DFT results

At the ωB97M-V/SMD//B3LYP-D4 level, the second intermediate of Ta-O bond breaking in the aqueous etching of Ta2O5 by H3PO4 (modeled with the TaO(OH)2-OTaO(OH)2 cluster) (no further explicit waters, etchant at 1 mol/L, a path on which the metal first binds the new group; at this point: with the bond whole and a new group other than water on the metal) shows a Wiberg bond index of the Ta–O bond to the leaving group of 0.95, an IAO-derived charge of the tantalum center of 2.00 e and a net atomic charge of the leaving O from IAO population analysis of -0.76 e.